Computed values

Within PET-OMat-S (machine-learned potential), YScInN3 in Pmmn (remark: without LO-TO splitting) is found to have a top zone-centre optical mode of 572 cm⁻¹. A (001)-oriented film of MgCd4O5 (about 9 Å thick, with Ca for the outermost Cd) was studied in DFT (PBEsol), where its valence band maximum below the vacuum level equals 3.99 eV. Within MS0, silicon-site beryllium (BeSi) in cubic barium silicide (6.25% Be) (remark: doubtful: the moment doesn't fit the electron count, so bands are partly filled on this k-mesh) is found to have a total magnetic moment per cell of 0.889 μB and a largest single-site spin moment (m_max) of 0.101 μB. A neutral H vacancy in LiCa2TcH6 in Fm-3m (40-atom cell, from the pure elements) was studied in DFT (PBEsol), where its E_form equals 1.83 eV. Within DFT (PBEsol), nickel-site manganese (MnNi) (5-fold site) in La2Ni3IrGe4 in P-4m2 (1 in 12) is found to have a density of states N(E) averaged over approximately EF ± 0.4 eV of 0.614 states/eV per atom, a spin polarisation of the electronic states near the Fermi level of -5.43 % and a largest single-site spin moment (m_max) of 2.434 μB. Within optPBE-vdW, a (11-20)-oriented film of vanadium aluminium carbide (V2AlC) (about 7 Å thick (on the ordered crystal's own axes), with Sn for the outermost Al) is found to have a density of states N(E) averaged over approximately EF ± 0.2 eV of 0.760 states/eV per atom. La3RhIn3Sn2 in P-62m was studied in r2SCAN+SOC, where its density of states N(E) averaged over approximately EF ± 0.2 eV equals 0.422 states/eV per atom. Within MACE-MPA-0 (machine-learned potential), FeW3B4 in Pc is found to have an isotropic shear modulus μ (Hill approximation) of 157.9 GPa, an E_VRH of 408.1 GPa, a highest zone-center phonon frequency of the computed cell of 645.2 cm⁻¹, an energy of mixing ΔE_mix (reference states: WB and FeB, both in space group I41/amd) of 75.82 meV per atom, a ν (Hill average) of 0.292 and an isotropic aggregate VP of 6.322 km s⁻¹. A (110) slab of Pb7S5Se2 in P-1 (8.2 Å film) was studied in DFT (r2SCAN), where its valence band maximum below the vacuum level equals 4.90 eV. ScSb3Se4Te2 in Pm was studied in SevenNet-0+D3(BJ) (machine-learned potential), where its bulk elastic modulus equals 42 GPa. Within HSEsol, the neutral carbon vacancy (VC) (site 4 of 4) in HfTa5C6 in P4/mmm (48-atom cell) is found to have a density of states N(E) averaged over approximately EF ± 0.4 eV of 0.249 states/eV per atom. CsRbBr2F2 in Cmcm was studied in hybrid DFT (HSE06), where its theoretical band gap Eg equals 3.85 eV. A (001) slab of W4Mo3 in C2/m (10.4 Å film) was studied in DFT (PBEsol), where its theoretical band gap Eg equals 0.00 eV. Within PET-OMat-S (machine-learned potential), SrCa4Ag2 in P21/m is found to have an E_form of -0.20 eV/atom. Within hybrid DFT (HSE06), the (010) surface of CuHgO2 in C2/m (7.5 Å film) (remark: doubtful) is found to have an EA of 5.08 eV. A (010) slab of Cu2CdSiS3Se in Cm (3.9 Å film) was studied in DFT (PBEsol), where its valence band maximum below the vacuum level equals 5.67 eV. Ca2Ni3O8 in C2/m was studied in DFT (r2SCAN), where its E_form equals -1.70 eV/atom. Within PET-OMat-S (machine-learned potential), iron-site nickel (NiFe) (3-fold site) in Fe5B2Si in I4/mcm (1 in 20) is found to have a ΔE_sub of 0.21 eV. Within MACE-MPA-0+D3(BJ) (machine-learned potential), the (001) surface of TiSiO4 in P-421m (5.7 Å film) is found to have a surface formation energy of 0.96 J/m². A neutral titanium-on-zirconium antisite (TiZr) (site 2 of 2) in Zr2Ti3NbN6 in Pmm2 (48-atom cell) was studied in DFT (LDA), where its density of states N(E) averaged over approximately EF ± 0.4 eV equals 0.414 states/eV per atom. Within mBEEF, a neutral copper self-interstitial (Cu_i) in CuI2O6 in P21/m (36-atom cell, from the pure elements) (remark: doubtful: it includes the strain energy of another functional's geometry) is found to have an E_form of 1.19 eV. Within DFT (PBEsol), a (001)-oriented film of PdIn (about 10 Å thick, with Al for the outermost In) is found to have a density of states N(E) averaged over approximately EF ± 0.2 eV of 0.298 states/eV per atom. SrCaZr2O6 in I-42m was studied in hybrid DFT (HSE06), where its energy of mixing ΔE_mix (reference states: SrZrO3 and CaZrO3, both in space group I4/mcm) equals -0.020 meV per atom. Vanadium-site nickel (Ni_V) in AlB2-type vanadium diboride (1 in 8) was studied in WC (remark: doubtful: it includes the strain energy of another functional's geometry), where its ΔE_sub equals 2.98 eV. Within PET-OMAD-S (machine-learned potential), Ir8Cu in I4/mmm is found to have a bulk elastic modulus of 350 GPa. Within DFT (LDA), a (10-11) slab of Co5Te6 in R-3 (16.2 Å film) is found to have a density of states N(E) averaged over approximately EF ± 0.2 eV of 0.869 states/eV per atom. Within PBEsol+D3(BJ), a neutral Sb vacancy (site 3 of 3) in In4AlP2Sb3 in P1 (30-atom cell, from the pure elements) (remark: doubtful: it includes the strain energy of another functional's geometry) is found to have an E_form of 2.47 eV. O substituting for S (site 1 of 2) in Sc6Ge2PS3 in P-1 (1 in 9) was studied in DFT (PBEsol), where its density of states N(E) averaged over approximately EF ± 0.4 eV equals 0.306 states/eV per atom. A (100) slab of Mg4ZnSe5 in I-4m2 (4.1 Å film) was studied in hybrid DFT (HSE06), where its theoretical lowest direct bandgap equals 3.853 eV. Al4NPAs2 in I-42m was studied in AM05, where its average electron effective mass equals 0.19 m_0. Within hybrid DFT (HSE06), platinum-site palladium (PdPt) (next to 4 Co and 8 Fe) in Fe4CoPt3 in C2/m (1 in 12) (remark: doubtful: the cells may differ in a second way, such as a distortion that only some of them made, so their differences needn't come from the stated change) is found to have a ΔE_sub of -0.37 eV. Cu substituting for Pt in orthorhombic PtSi in Pnma (25% Cu) was studied in DFT (LDA), where its density of states N(E) averaged over approximately EF ± 0.4 eV equals 0.290 states/eV per atom.